amorphous In2O3, In atom (bonded to 5 O; 3.54 Å from the defect) at an O vacancy (charge +2; the missing O was bonded to 4 In; nearest metals In at 2.0 Å, In at 2.4 Å, In at 2.5 Å, In at 2.7 Å and In at 3.2 Å)
functional: LAK on r2SCAN geometries
remark: such values missed their lab check, which had only other elements; a learned potential made the glass; includes a lasting rearrangement of the glass
quadrupole coupling C_Q of ¹¹⁵In: -169 MHz

amorphous In-Zn oxide (In:Zn = 1:3), In atom (bonded to 6 O; 3.39 Å from the defect) at an O vacancy holding two H (charge 0; as two H on metals; the missing O was bonded to 1 In and 3 Zn; nearest metals Zn at 2.1 Å, Zn at 2.1 Å, Zn at 2.3 Å, In at 2.3 Å and Zn at 3.2 Å)
functional: LAK on r2SCAN geometries
remark: such values missed their lab check, which had only other elements; a learned potential made the glass
quadrupole coupling C_Q of ¹¹⁵In: 114 MHz

amorphous In-Ga oxide (In:Ga = 1:1), In atom (bonded to 6 O; to 5 O without the defect; 3.34 Å from the defect) at an O vacancy holding one H (charge +1; as H on metal; the missing O was bonded to 3 In and 1 Ga; nearest metals Ga at 1.8 Å, In at 2.3 Å, In at 2.4 Å, Ga at 3.2 Å and In at 3.3 Å)
functional: LAK on r2SCAN geometries
remark: such values missed their lab check, which had only other elements; a learned potential made the glass
quadrupole coupling C_Q of ¹¹⁵In: 278 MHz

non-crystalline In–Ga–Zn oxide with [In]:[Ga]:[Zn] = 4:1:1, In atom (bonded to 6 O at 2.15 to 2.25 Å), pristine, quenched model 4
functional: r2SCAN with semicore states
remark: such values missed their lab check, which had only other elements; a learned potential made the glass
quadrupole coupling C_Q of ¹¹⁵In: -149 MHz

amorphous InGaZnO4, In atom (bonded to 5 O; 3.93 Å from the defect) at interstitial H (charge +1; as a hydroxyl; nearest metals Ga at 2.5 Å, Zn at 2.5 Å, Zn at 2.7 Å, Ga at 2.8 Å and Ga at 3.0 Å)
functional: LAK on r2SCAN geometries
remark: such values missed their lab check, which had only other elements; a learned potential made the glass; includes a lasting rearrangement of the glass
quadrupole coupling C_Q of ¹¹⁵In: -190 MHz

non-crystalline In–Ga–Zn oxide with [In]:[Ga]:[Zn] = 2:2:1, In atom (bonded to 6 O at 2.08 to 2.26 Å), pristine, quenched model 2
functional: LAK on r2SCAN geometries
remark: such values missed their lab check, which had only other elements; a learned potential made the glass
quadrupole coupling C_Q of ¹¹⁵In: -242 MHz

non-crystalline In–Ga–Zn oxide with [In]:[Ga]:[Zn] = 5:1:3, In atom (bonded to 5 O; to 6 O without the defect; 2.62 Å from the defect) at interstitial H (charge -1; as a hydroxyl; nearest metals Zn at 2.4 Å, In at 2.5 Å, In at 2.6 Å, In at 2.9 Å and In at 3.1 Å)
functional: r2SCAN
remark: such values missed their lab check, which had only other elements; a learned potential made the glass; it may ionize in a larger cell; metals trap two of the electrons, and in HSE06 such forms are almost never as stable as charge +1; includes a lasting rearrangement of the glass
quadrupole coupling C_Q of ¹¹⁵In: 139 MHz
field-gradient asymmetry η: 0.73

non-crystalline In–Ga–Zn oxide with [In]:[Ga]:[Zn] = 2:1:2, In atom (bonded to 6 O at 2.09 to 2.32 Å), pristine, quenched model 2
functional: r2SCAN with semicore states
remark: such values missed their lab check, which had only other elements; a learned potential made the glass
quadrupole coupling C_Q of ¹¹⁵In: 188 MHz

non-crystalline In–Ga–Zn oxide with [In]:[Ga]:[Zn] = 1:3:2, In atom (bonded to 5 O at 2.07 to 2.19 Å), pristine, quenched model 1
functional: r2SCAN
remark: such values missed their lab check, which had only other elements; a learned potential made the glass; the sign means little, as η is near 1
quadrupole coupling C_Q of ¹¹⁵In: 218 MHz
field-gradient asymmetry η: 0.99

non-crystalline In–Ga–Zn oxide with [In]:[Ga]:[Zn] = 2:1:3, In atom (bonded to 6 O at 2.10 to 2.30 Å), pristine, quenched model 1
functional: HSE06 on r2SCAN geometries
remark: such values missed their lab check, which had only other elements; a learned potential made the glass
quadrupole coupling C_Q of ¹¹⁵In: -228 MHz

a-In-Ga-O (cation ratio In:Ga = 3:1), In atom (bonded to 5 O; to 7 O without the defect; 3.91 Å from the defect) at an O vacancy holding two H (charge +2; as one H on metal and a hydroxyl; the missing O was bonded to 1 In and 2 Ga; nearest metals In at 1.8 Å, Ga at 1.8 Å, Ga at 2.7 Å, Ga at 2.9 Å and Ga at 3.5 Å)
functional: HSE06 on r2SCAN geometries
remark: such values missed their lab check, which had only other elements; a learned potential made the glass
quadrupole coupling C_Q of ¹¹⁵In: -234 MHz

a-In-Zn-O (cation ratio In:Zn = 5:1), In atom (bonded to 6 O at 2.09 to 2.30 Å), pristine, quenched model 1
functional: LAK on r2SCAN geometries
remark: such values missed their lab check, which had only other elements; a learned potential made the glass
quadrupole coupling C_Q of ¹¹⁵In: -185 MHz